Ga4Pd3IrSr2 (P-4m2, #115) by DFT-r2SCAN → unsigned quadrupole coupling constant (QCC) of Ir 237 MHz, highest zero-field quadrupole resonance frequency of the Ir nuclei 118 MHz
ZnO (zinc oxide), Pm_Zn by r2SCAN with HSE06 band edges (remark: further charges may be stable; 4f levels left out) → ε(+1/0) − Ev 2.49 eV
AlAuNi2 (P4/mmm, #123) by DFT-r2SCAN → Vzz at the Au nucleus -14.2 ×10²¹ V/m², η of the EFG at Au 0.00
Sm2Pd2Cd (P4/mbm) by DFT-r2SCAN → distance to the convex hull 0.0 meV per atom
Sc3Hf2In3 (Immm) by DFT-r2SCAN → Vzz at the Hf nucleus -13.7 ×10²¹ V/m², η of the EFG at Hf 0.81, unsigned quadrupole coupling constant (QCC) of Hf 1119 MHz, highest zero-field quadrupole resonance frequency of the Hf nuclei 223 MHz
Sr5Ga6O14 (P21/c), Ga on Sr's site, site 4e at 0.16 0.09 0.47, in the growth that favours it most by r2SCAN with HSE06 band edges → formation energy (EF = Eg/2) 1.03 eV
C12H10FN3O (P21, #4) by r2SCAN+rVV10 shifted to the HSE06 gap → maximum theoretical PV efficiency for a 0.5-micrometer-thick absorber (direct absorption only) 2.3 %
Rh3Mn (Pm-3m, #221) by r2SCAN with spin–orbit coupling → MAE/V 0.16 MJ/m³, magnetic anisotropy ΔE 0.055 meV per magnetic atom
Y3Au3Bi4 (I-43d), interstitial H by DFT-HSE06 (remark: further charges may be stable) → ε(+1/-1) − Ev 0.61 eV, Ec − ε(+1/-1) 0.13 eV
InAg2F6 (P42/mnm, #136) by DFT-r2SCAN → spin stiffness D 439 meV Å², exchange stiffness parameter 1.3 pJ/m
AgBiMgTe3 (P21/m) by r2SCAN+rVV10 → Vzz at the Ag nucleus 14.4 ×10²¹ V/m², η of the EFG at Ag 0.51, Vzz at the Bi nucleus -17.1 ×10²¹ V/m², η of the EFG at Bi 0.14, unsigned quadrupole coupling constant (QCC) of Bi 175 MHz, highest zero-field quadrupole resonance frequency of the Bi nuclei 29.0 MHz
Ba2Mg6Au3 (P-62m) by DFT-r2SCAN → Vzz at the Au nucleus -14.9 ×10²¹ V/m², η of the EFG at Au 0.76, unsigned quadrupole coupling constant (QCC) of Au 198 MHz, highest zero-field quadrupole resonance frequency of the Au nuclei 108 MHz
In2ZnTe2S2 (P1, #1) by r2SCAN+rVV10 → Te rms displacement from equilibrium along a, ⟨u_a²⟩^(1/2), at 298 K 0.121 Å, square root of the b-axis mean-square displacement of Te at 298 K 0.110 Å, square root of the c-axis mean-square displacement (MSD) of Te at 298 K 0.112 Å, S rms displacement from equilibrium along a, ⟨u_a²⟩^(1/2), at 298 K 0.115 Å, square root of the b-axis mean-square displacement of S at 298 K 0.118 Å, square root of the c-axis mean-square displacement (MSD) of S at 298 K 0.111 Å
Ir2NbTaCa (I-4m2, #119) by DFT-r2SCAN → Vzz at the Ir nucleus -26.9 ×10²¹ V/m², η of the EFG at Ir 0.07, unsigned quadrupole coupling constant (QCC) of Ir 530 MHz, highest zero-field quadrupole resonance frequency of the Ir nuclei 265 MHz
CuInO(PO4) (Pnma), at 300 K by DFT-r2SCAN → lattice thermal conductivity κL of an individual 100 nm crystallite along the c axis 2.9 W m-1 K-1
AlSe (aluminum monoselenide) (P63/mmc, #194), holes in the valence band by r2SCAN with spin–orbit coupling → S at carrier concentration 1e+21 cm⁻³ and T = 900 K 86 μV/K